[revTPSS] Ni3C2 (space group #127), at 6 GPa: average DOS within approximately ±0.2 eV of the Fermi level = 0.716 states/eV per atom
[SCAN] Hf2Ir2Co2GaAl (space group P-4m2): average DOS within approximately ±0.2 eV of the Fermi level = 0.233 states/eV per atom, spin polarisation near the Fermi level = 98.86 %, largest local magnetic moment (spin contribution) = 1.291 μB
[BLYP] MoFe2Pt3 (space group #123), -2.4% biaxial strain in the (001) plane, other dimensions held: average DOS within approximately ±0.2 eV of the Fermi level = 0.702 states/eV per atom, spin polarisation near the Fermi level = -5.69 %, largest local magnetic moment (spin contribution) = 2.756 μB
[DFT (r2SCAN)] MgInVCl6 (space group P312): average DOS within approximately ±0.2 eV of the Fermi level = 0.451 states/eV per atom, spin polarisation near the Fermi level = 98.87 %, largest local magnetic moment (spin contribution) = 2.088 μB
[DFT (PBEsol)] NbZn2 (space group #139): average DOS within approximately ±0.2 eV of the Fermi level = 0.301 states/eV per atom, Fermi-surface average of vF = 6.707 10⁵ m/s, Hill-averaged shear modulus GH = 67.75 GPa, Young's modulus (Voigt–Reuss–Hill average) = 175.1 GPa, νH = 0.292, polycrystalline longitudinal sound velocity = 5.264 km s⁻¹
[DFT-LDA] Sr2Ag2MnO2Se2 (space group #139): average DOS within approximately ±0.2 eV of the Fermi level = 0.292 states/eV per atom, spin polarisation near the Fermi level = -66.73 %, largest local magnetic moment (spin contribution) = 3.873 μB
[hybrid DFT (HSE06)] Ba4SiGe3 (space group #8), +1.6% uniaxial strain along [010], other dimensions held: average DOS within approximately ±0.2 eV of the Fermi level = 0.212 states/eV per atom, E_strained − E_unstrained = 1.668 meV per atom, stress along the uniaxial loading direction (positive for tension) = 0.997 GPa
[hybrid DFT (HSE06)] Pt2Zr2O (space group P4/mmm): average DOS within approximately ±0.2 eV of the Fermi level = 0.481 states/eV per atom